Computed values

triclinic Ca₂Bi₁₀O₁₇ [P1] by r²SCAN+rVV10 → volume 17 Å³ per atom